DFT results

According to rev-vdW-DF2 with HSE06 band edges, Pb on Mg's site in MgO [Fm-3m] (with the pure elements as reservoirs) (remark: not checked against measurements) has an E_form (E_F at midgap) of 7.30 eV and a ground-state defect charge for E_F − E_V = E_g/2 of 0.00 e.
At the rev-vdW-DF2 with HSE06 band edges level, Se on Te's site in 2H-MoTe2 [P63/mmc] (with the pure elements as reservoirs) (remark: not checked against measurements) shows an E_form (E_F at midgap) of -0.54 eV and a ground-state defect charge for E_F − E_V = E_g/2 of 0.00 e.
At the rev-vdW-DF2 with HSE06 band edges level, Ge on Al's site in wurtzite AlN [P63mc] (with the pure elements as reservoirs) (remark: not checked against measurements) shows an E_form (E_F at midgap) of 3.03 eV and a ground-state defect charge for E_F − E_V = E_g/2 of 1 e.
According to r²SCAN with HSE06 band edges, Cᵢ in tungstia (WO₃) [P2₁/c, no. 14] (chemical potentials referenced to the elemental phases) (remark: a lower state may be missing; not checked against measurements) has an E_form (E_F at midgap) of -2.83 eV and a ground-state defect charge for E_F − E_V = E_g/2 of 4 e.